Computed values

Ba2SrPbSe4 (#10), neutral Sr-on-Ba antisite (site 1 of 2), 32-atom cell, μ_i = μ_i(pure element) / DFT (PBEsol) / formation energy 0.04 eV
Co11Pd3 (#156) / DFT (PBEsol) / bulk modulus 228 GPa
La2Y2Ge2O (#139), (100) surface plane, 4.5 Å thick film / r2SCAN meta-GGA / work function 2.96 eV
Zn2TeSe (P4mm) / DFT-LDA (remark: doubtful: it includes the strain energy of another functional's geometry) / energy of mixing from ZnTe and ZnSe in the P4/nmm structure 11.24 meV/atom
Cs2HgF5 (P4/mmm), Al substituting for Hg, 1 in 4 / HISS (remark: doubtful: the cells may differ in a second way, such as a distortion that only some of them made, so their differences needn't come from the stated change) / density of states within about 0.4 eV of the Fermi level 0.180 states/eV per atom
CaZnGa3 (I-4m2), (100) surface, 4.2 Å film / PET-OMAD-S (machine-learned potential) / surface energy 0.86 J/m²
orthorhombic-I hafnium dioxide (#61), (010) surface plane, 5.0 Å thick film / N12 / electron affinity 3.17 eV; vs expt.: HfO2 (phase not stated): electron affinity 2.5 eV
KNaCd2Sb2 (#164), (11-20) surface plane, 9.6 Å thick film / PBEsol+D3 / electron affinity 3.20 eV
HfRuPtSi2 (#119) / HSE06 hybrid DFT / theoretical band gap 0.00 eV
RuSn2 (#140), W substituting for Sn, W doping level: 6.25% / HSE06 hybrid DFT / density of states within about 0.4 eV of the Fermi level 0.407 states/eV per atom
CsLi2YBr6 (#1) / DFT-LDA / theoretical widest gap near the Fermi level 3.995 eV / theoretical gap between filled and empty levels 3.995 eV
Y2Pd2In, thin (100)-oriented layer, thickness: approx. 8 Å / vdW-DF2 / density of states within about 0.2 eV of the Fermi level 0.668 states/eV per atom